Simulation summary

Crystal & Space group & System & Method & Remark & Change of net moment [μB] \\
\hline
TeSe2 & C2, no. 5 & neutral tellurium vacancy (VTe), Te-rich & r2SCAN+rVV10 & ends as Se on Te's site beside a vacancy of Se & 0.0 \\
GeAs4Se8 & F-43m, no. 216 & neutral germanium vacancy (VGe), Ge-rich & r2SCAN+rVV10 & - & 0.0 \\
potassium uranium oxide KUO3 & Pm-3m, no. 221 & neutral oxygen vacancy (VO), O-rich & r2SCAN+U & - & 0.0 \\
calcium titanium fluoride CaTiF5 & C2/c, no. 15 & neutral calcium vacancy (VCa), Ca-rich & r2SCAN+U & - & -2 \\